PtRhB₂ in I4̄m2, pressure: 4.5 GPa by r2SCAN-L -> density of states within about 0.2 eV of the Fermi level 0.490 states/eV per atom, mean Fermi velocity 4.594 10⁵ m/s
Bi₂Ir in Fm3̄m by revTPSS -> density of states within about 0.2 eV of the Fermi level 0.534 states/eV per atom, mean Fermi velocity 7.560 10⁵ m/s